* GaIrO4 [I4_1md, #109]: MACE-MPA-0 (machine-learned potential) C44 78.14 GPa, Poisson's ratio (Hill) 0.335, polycrystalline P-wave velocity 5.788 km s⁻¹, polycrystalline transverse sound velocity 2.886 km s⁻¹, Debye temperature from elastic constants 437.3 K
* As4BeGe2Zn [I-42m, #121]: DFT (PBEsol) C44 57.24 GPa, Poisson's ratio (Hill) 0.241, polycrystalline P-wave velocity 5.062 km s⁻¹, polycrystalline transverse sound velocity 2.957 km s⁻¹, Debye temperature from elastic constants 354.6 K